Calculated properties

Compound  Space group  System  Method  Remark  Result
trigonal SrRuTeO$_{6}$  P312  point defect Te$_{i}^{0}$, periodic cell with 27 atoms  v2-sregTM  -  total spin magnetic moment of the cell 3.998 μB; max. atomic spin moment m$_{s}$ 1.409 μB
monoclinic CuAlSTe  Cc  -  PBEsol+D3(BJ)  -  calculated energy gap 1.18 eV
CdZn2S3  Cc  (010) surface, 17.6 Å film  SOGGA  -  ionization energy 5.86 eV
monoclinic Ca$_{3}$Hg$_{2}$As$_{3}$P  Cm  -  DFT-LDA  -  electronic density of states near the Fermi level (within about 0.4 eV) 0.132 states/eV per atom
orthorhombic TaRh  Pmma  (001) slab, 14.3 Å thick film  r²SCAN  -  surface energy γ 2.52 J m⁻²
trigonal TaNb$_{2}$SiC$_{4}$  P3m1  point defect N$_{C}$ (next to 3 Nb and 1 Si), on 1 of 16 sublattice sites  r²SCAN  -  substitution energy -1.76 eV
monoclinic Cd$_{2}$ZnS$_{2}$Te  Cm  -  Stillinger-Weber (force field)  -  bulk modulus K 64 GPa
tetragonal GdCu$_{2}$Si$_{2}$  I4/mmm  (100) slab, 4.0 Å thick film  GGA-PBEsol  -  net magnetic moment μ 1.41 μ_B/atom
monoclinic Ba$_{4}$AgGe  C2/c  (001) slab, 12.3 Å thick film  HISS  doubtful: it includes the strain energy of another functional's geometry  surface energy γ 0.39 J m⁻²
trigonal Au$_{7}$Cu$_{2}$  P$\bar{3}$1m  point defect Pd$_{Au}$ (next to 6 Au and 6 Cu), on 1 of 21 sublattice sites  r²SCAN  doubtful  substitution energy -0.42 eV
chalcopyrite CuGaS$_{2}$  -  point defect Re$_{Ga}$, on 1 of 8 sublattice sites  MACE-MPA-0 (machine-learned potential)  -  substitution energy 3.02 eV
VTaC2  C2/m  -  PBEsol+DMFT  -  largest persistent d-electron local moment in the paramagnet 0.195 μB; largest equal-time local magnetic moment of any d shell 1.772 μB; quasiparticle mass renormalisation 1.187